When monoclinic WO5P (space group No. 15) is calculated with r²SCAN+U shifted to the HSE06 gap, the index of refraction for 589 nm light polarized perpendicular to the bc-plane is 2.02, the refractive index n along [010] at λ = 589 nm is 2.05 and the index of refraction along c at a wavelength of 589 nm is 2.26.
We ran r²SCAN shifted to the HSE06 gap on tetragonal ZrH2P2O8 (space group No. 110) and found that its n_o(589 nm) is 1.59 and its index of refraction along c at a wavelength of 589 nm is 1.62.